{"formula": "YAl2N3", "sg": "Cmc21", "xc": "r2SCAN meta-GGA", "remark": "signs depend on the cell's orientation", "linear electrooptic coefficient r33 (electronic only) [pm/V]": 0.56, "linear electrooptic coefficient r13 (electronic only) [pm/V]": -0.44, "linear electrooptic coefficient r23 (electronic only) [pm/V]": -0.39, "linear electrooptic coefficient r51 (electronic only) [pm/V]": -0.45, "linear electrooptic coefficient r42 (electronic only) [pm/V]": -0.39}
{"formula": "orthorhombic strontium rhodium niobium oxide (Sr4RhNbO8)", "sg": "Cmmm", "case": "negative charge carriers (e⁻)", "xc": "HSE06 with spin–orbit coupling", "maximum power factor per unit relaxation time (PF/τ) at 300 K [×10¹⁰ W/(m K² s)]": 9.0, "maximum power factor per unit relaxation time (PF/τ) at 600 K [×10¹⁰ W/(m K² s)]": 17, "maximum power factor per unit relaxation time (PF/τ) at 900 K [×10¹⁰ W/(m K² s)]": 25}